With r2SCAN, we obtain for YSc3Ge2 (space group P4/nmm) a mass per unit volume of 4.63 g/cm³, a formation energy with respect to competing phases of 37 meV atom⁻¹, a crystal binding energy relative to isolated atoms of 4.79 eV atom⁻¹ and a density of states at the Fermi energy of 0.63 per eV per atom.
With r2SCAN, we obtain for HfMoSn4 (space group I4/mcm) a mass per unit volume of 9.15 g/cm³, a formation energy with respect to competing phases of 27 meV atom⁻¹, a crystal binding energy relative to isolated atoms of 4.28 eV atom⁻¹ and a density of states at the Fermi energy of 0.17 per eV per atom.
With r²SCAN+U, we obtain for ScWO4 (space group P2_1/c) a mass per unit volume of 6.90 g/cm³ and a formation energy with respect to competing phases of 28 meV atom⁻¹.
With r²SCAN+U, we obtain for CoB2O4 (space group I-4) a mass per unit volume of 4.09 g/cm³.